First-principles data

cubic perovskite CaO₃V, 6 GPa by PBE+U (remark: doubtful) → total magnetic moment per atom 0.20 Bohr magnetons per atom
Rb2V4O9 [P42/m] by PBE+U → max. atomic spin moment ms 1.070 Bohr magnetons
monoclinic MoO₆W [P2₁/c] by PET-OMAD-S (machine-learned potential) → cell volume per atom 13.3 Å^3/atom
orthorhombic CoMnNi₂ [Pmmm], -0.5% uniaxial strain parallel to [001] by CHGNet 0.3.0 (machine-learned potential) → cell volume per atom 11.1 Å^3/atom